Simulation summary

crystal  space group  system  functional  remark  surface energy per unit area [J/m²]
Mg2ZrRh  I4/mmm  (100) surface, 4.3 Å film  HSE06  doubtful: it includes the strain energy of another functional's geometry  1.2